MACE-MPA-0 (machine-learned potential) run on Cd3HgS2Te2 (P3m1, trigonal) finished: shear modulus (Hill average) = 13.26 GPa, Young's modulus (Hill average) = 35.72 GPa, elastic constant C11 = 56.76 GPa, elastic constant C12 = 31.21 GPa, elastic constant C13 = 27.06 GPa, elastic constant C33 = 65.37 GPa